crystal  space group  system  theory  remark  result  experiment
rhombohedral Br1 In2 Li1 S3 (01-12) surface  No. 166  -  HSE06, as a correction to r2SCAN+rVV10  -  IP (HSE06) 6.61 eV; electron affinity (EA) from the HSE06 hybrid functional 3.89 eV  -
trigonal In1 Pt2 Te3 (0001) surface  No. 164  -  RPBE  relaxed again to a c axis 11% longer than its try's  oxygen adsorption energy calculated with the RPBE functional 2.393 eV; OOH adsorption energy (RPBE) 3.97 eV; relative adsorption energy E_ad(O) − E_ad(OOH) at the RPBE level -1.57 eV  -
monoclinic Ag24 Mn1 O32 Sb7  No. 5  -  r2SCAN  -  bulk modulus B_0 101 GPa  -
rhombohedral Li2 Ni1 O8 Sn3  No. 166  -  r2SCAN+U  -  maximum local magnetic moment 1.70 Bohr magnetons; magnetisation μ_0M 0.00 T; energetic preference for ferromagnetism over the lowest-lying alternative ordering -5 meV per magnetic atom  -
monoclinic Pd2 Sr1 Y1  No. 11  -  r2SCAN+rVV10  -  V/N 24.3 Å³/atom  -
tetragonal Co1 Nd2 Ru1 Si2  No. 115  -  r2SCAN  -  density ρ 7.11 g cm⁻³; formation energy ΔE_cp relative to the most competing phases 4 meV/atom; DOS(E_F) 0.45 per eV per atom  -
CdInPS  R3m  -  r2SCAN+rVV10  -  density ρ 4.76 g cm⁻³; formation energy ΔE_cp relative to the most competing phases 12 meV/atom; atomisation energy per atom 3.21 eV per atom  -
monoclinic Br24 Cl12 Cs12 Hg1 Pb11  No. 12  -  HSEsol  -  enthalpy of formation -1.45 eV per atom  -
triclinic Fe1 O40 Sn3 Ti16  No. 1  -  r2SCAN  -  enthalpy of formation -2.98 eV per atom  -
rhombohedral Cr1 F3  No. 167  -  r2SCAN+rVV10  -  bulk modulus B_0 51 GPa  bulk modulus = 29.2 GPa
Sc2Si  I4/mcm  -  r2SCAN  -  magnetic moment per atom 0.60 μ_B/atom  -
cubic As1 Mg3 Rh4  No. 229  H interstitial  r2SCAN  -  E_bind (single H interstitial) -0.14 eV; change in cell volume induced by one extra hydrogen atom 5.6 Å³; net spin moment change of the simulation cell after inserting one hydrogen atom 0.00 Bohr magnetons  -